Computed values

DFT-r2SCAN gives monoclinic Ni5O8 (C2/m) a magnetization M of 0.0 Bohr magnetons per atom.
r2SCAN+rVV10 predicts that rhombohedral Mo2CdAs2 (R-3) has a magnetization M of 0.0 Bohr magnetons per atom.